According to PBEsol, CuAlSeTe (I2_12_12_1) has a formation energy of -0.4 eV/atom. At the r2SCAN level, In3Sn (Pmmn) (remark: doubtful) shows a formation energy of 0.1 eV/atom. According to r2SCAN, K3In2I5 (C2/m) has a formation energy of -1.3 eV/atom. According to SG4, ordered Mg0.75Zn0.25S0.5Se0.5 (C2) (remark: doubtful: it includes the strain energy of another functional's geometry) has a formation energy of -1.1 eV/atom. According to r2SCAN, Zn2GeO4 (I-42m) has a formation energy of -1.7 eV/atom. According to HSE06, LaPtNiSi (R3m) has a formation energy of -0.9 eV/atom. According to PBEsol, Ti3Pd2 (I4/mmm) has a formation energy of -0.4 eV/atom. At the PBEsol+D3(BJ) level, CsNa2BN2 (I4/mmm) shows a formation energy of -0.8 eV/atom. According to MS-B86bl, WMoRu (P4/nmm) (remark: doubtful: it includes the strain energy of another functional's geometry) has a formation energy of 0.1 eV/atom. At the r2SCAN level, PbSnSSe (R-3m) shows a formation energy of -0.5 eV/atom. At the r2SCAN level, MgP2O6 (P-31m) shows a formation energy of -2.4 eV/atom. According to vdW-DF3-opt1, ZrV2C2 (R-3m) has a formation energy of -0.6 eV/atom.